Simulation summary

Task: estimate the RPBE result for N at the Σ5 (210)[001] symmetric tilt grain boundary in fcc Ir (with 1.21 solute atoms per square nanometre) (remark: the same calculation in r2SCAN missed its lab check).
Answer: most negative segregation energy among the sites, from the most stable site in bulk Ir (negative = attractive) -1.12 eV